* Si (silicon), B-Fe pair (B<sub>Si</sub>–Fe<sub>i</sub>), charge +1, spin 2, about Cs symmetry, nucleus: Si with 1 B at 2.10 Å and 3 Si at 2.39 Å, 4.27 Å from the atom with the most spin: DD-PBE0 on HSE06 geometries (remark: the isotropic part lacks core polarization) isotropic ²⁹Si hyperfine coupling a -10.0 MHz, axial ²⁹Si hyperfine coupling b (A∥ = a + 2b) -1.14 MHz